First-principles data

At the HSE06 level, Na on Mg's site in MgO [Fm-3m] (charge 0, spin 1/2, about Cs symmetry, nucleus: O with 6 Mg at 2.09 to 2.14 Å, 2.88 Å from the atom with the most spin) (remark: HSE06, which gave the structure, may spread the hole too far; its structure isn't quite that of the measured centre) shows a ¹⁷O Fermi contact term of -3.94 MHz, a uniaxial hyperfine constant b of the oxygen-17 nucleus (A∥ = a + 2b) of -10.4 MHz, a ¹⁷O quadrupole coupling constant of -1.28 MHz, an asymmetry parameter η of 0.26, a N↑ − N↓ in the atom's Voronoi cell of 0.061 electrons and a s-projected spin magnetization within the atom's PAW sphere of 0.001 electrons.
According to DD-PBE0 on HSE06 geometries, a Hf substitutional on Al neighboring an O vacancy defect (Hf_Al–v_O) in sapphire (aluminium oxide) (charge -1, spin 1, about C1 symmetry, nucleus: O with 4 Al at 1.85 to 2.08 Å, 3.24 Å from the atom with the most spin) (remark: the ground state is unsure) has a ¹⁷O Fermi contact term of -19.5 MHz, a uniaxial hyperfine constant b of the oxygen-17 nucleus (A∥ = a + 2b) of -2.89 MHz, a ¹⁷O quadrupole coupling constant of 2.33 MHz and a N↑ − N↓ in the atom's Voronoi cell of 0.055 electrons.
At the HSE06 level, a La substitutional on Hf neighboring interstitial Li (La_Hf–Liᵢ) in m-hafnium dioxide (charge +2, spin 1, about C1 symmetry, nucleus: O with 1 O at 2.10 Å and 4 Hf at 2.17 to 2.49 Å, 4.81 Å from the atom with the most spin) shows a ¹⁷O Fermi contact term of -35.7 MHz, a uniaxial hyperfine constant b of the oxygen-17 nucleus (A∥ = a + 2b) of -38.1 MHz, a ¹⁷O quadrupole coupling constant of -7.21 MHz, an asymmetry parameter η of 0.07, a N↑ − N↓ in the atom's Voronoi cell of 0.463 electrons and a s-projected spin magnetization within the atom's PAW sphere of 0.012 electrons.
According to HSE06, O on N's site next to Si on B's site in h-BN [P63/mmc] (at the measured lattice, charge +1, spin 1/2, about Cs symmetry, nucleus: O with 2 B at 1.47 Å and 1 Si at 1.75 Å, part of the defect, 1.75 Å from the atom with the most spin) has a ¹⁷O Fermi contact term of -74.1 MHz, a uniaxial hyperfine constant b of the oxygen-17 nucleus (A∥ = a + 2b) of -10.3 MHz, a ¹⁷O quadrupole coupling constant of 4.96 MHz, an asymmetry parameter η of 0.73, a N↑ − N↓ in the atom's Voronoi cell of 0.072 electrons and a s-projected spin magnetization within the atom's PAW sphere of 0.008 electrons.
At the DD-PBE0 on HSE06 geometries level, a Tc substitutional on Ge (Tc_Ge) in rutile germanium oxide [P4₂/mnm] (charge +1, spin 1, about C2h symmetry, nucleus: O with 1 Tc at 1.91 Å and 2 Ge at 1.91 to 1.95 Å, 1.91 Å from the atom with the most spin, mean of 2 alike) (remark: the ground state is unsure) shows a ¹⁷O Fermi contact term of 0.52 MHz, a uniaxial hyperfine constant b of the oxygen-17 nucleus (A∥ = a + 2b) of 1.88 MHz, a ¹⁷O quadrupole coupling constant of 4.28 MHz and a N↑ − N↓ in the atom's Voronoi cell of 0.050 electrons.
At the PBEsol on HSE06 geometries level, a Re substitutional on Ti (Re_Ti) in tetragonal strontium titanium oxide (charge +1, spin 1, about C1 symmetry, nucleus: O with 1 Ti at 1.97 Å, 1 Re at 1.98 Å and 2 Sr at 2.72 to 2.73 Å, 1.98 Å from the atom with the most spin) (remark: some of the distortion may be the host's own) shows a ¹⁷O Fermi contact term of 0.99 MHz, a uniaxial hyperfine constant b of the oxygen-17 nucleus (A∥ = a + 2b) of 3.26 MHz, a ¹⁷O quadrupole coupling constant of -2.76 MHz and a N↑ − N↓ in the atom's Voronoi cell of 0.102 electrons.
According to DD-PBE0 on HSE06 geometries, an Al substitutional on Ga neighboring a Zn substitutional on Ga (Al_Ga–Zn_Ga) in beta-gallia (charge +1, spin 1, on the Ga site with 4 O at a mean 1.84 Å and the Ga site with 6 O at a mean 2.00 Å, about C1 symmetry, nucleus: O with 3 Ga at 1.87 to 2.03 Å, 3.91 Å from the atom with the most spin) has a ¹⁷O Fermi contact term of -28.9 MHz, a uniaxial hyperfine constant b of the oxygen-17 nucleus (A∥ = a + 2b) of -20.6 MHz, a ¹⁷O quadrupole coupling constant of 1.12 MHz and a N↑ − N↓ in the atom's Voronoi cell of 0.242 electrons.
According to PBEsol on HSE06 geometries, a Sc substitutional on Zr neighboring interstitial H (Sc_Zr–Hᵢ) in monoclinic zirconium oxide (charge +1, spin 1/2, about C1 symmetry, nucleus: O with 3 Zr at 2.06 to 2.15 Å, 2.74 Å from the atom with the most spin) (remark: a lower, rearranged state exists) has a ¹⁷O Fermi contact term of -4.17 MHz, a uniaxial hyperfine constant b of the oxygen-17 nucleus (A∥ = a + 2b) of -11.4 MHz, a ¹⁷O quadrupole coupling constant of 1.02 MHz and a N↑ − N↓ in the atom's Voronoi cell of 0.073 electrons.
At the HSE06 level, Cr on Ti's site in anatase TiO2 [I41/amd] (charge -1, spin 3/2, about D2d symmetry, nucleus: O with 2 Ti at 1.87 to 1.95 Å and 1 Cr at 1.97 Å, 1.97 Å from the atom with the most spin, mean of 4 alike) shows a ¹⁷O Fermi contact term of 1.97 MHz, a uniaxial hyperfine constant b of the oxygen-17 nucleus (A∥ = a + 2b) of 0.92 MHz, a ¹⁷O quadrupole coupling constant of -1.69 MHz, an asymmetry parameter η of 0.42, a N↑ − N↓ in the atom's Voronoi cell of 0.020 electrons and a s-projected spin magnetization within the atom's PAW sphere of -0.001 electrons.
At the r2SCAN on HSE06 geometries level, Al on Y's site in cubic Y2O3 [Ia-3] (charge -1, spin 1/2, on the Y site with 6 O at a mean 2.28 Å, about C1 symmetry, nucleus: O with 4 Y at 2.22 to 2.31 Å, 4.2 Å from the atom with the most spin) (remark: in a test radical the isotropic part was over 25% off the all-electron value) shows a ¹⁷O Fermi contact term of -19.7 MHz and a uniaxial hyperfine constant b of the oxygen-17 nucleus (A∥ = a + 2b) of -3.85 MHz.
At the PBEsol on HSE06 geometries level, B on Si's site next to F on O's site in HfSiO4 [I41/amd] (charge +1, spin 1/2, about Cs symmetry, nucleus: O with 1 Si at 1.63 Å and 2 Hf at 2.09 to 2.34 Å, 2.85 Å from the atom with the most spin, mean of 2 alike) shows a ¹⁷O Fermi contact term of -2.48 MHz, a uniaxial hyperfine constant b of the oxygen-17 nucleus (A∥ = a + 2b) of -4.58 MHz and a N↑ − N↓ in the atom's Voronoi cell of 0.028 electrons.
At the DD-PBE0 on HSE06 geometries level, a Cr substitutional on La (Cr_La) in A-lanthanum(III) oxide (charge -1, spin 2, about C1 symmetry, nucleus: O with 1 Cr at 2.05 Å and 3 La at 2.36 to 2.38 Å, 2.05 Å from the atom with the most spin) shows a ¹⁷O Fermi contact term of 1.28 MHz, a uniaxial hyperfine constant b of the oxygen-17 nucleus (A∥ = a + 2b) of 0.94 MHz, a ¹⁷O quadrupole coupling constant of -1.90 MHz and a N↑ − N↓ in the atom's Voronoi cell of 0.033 electrons.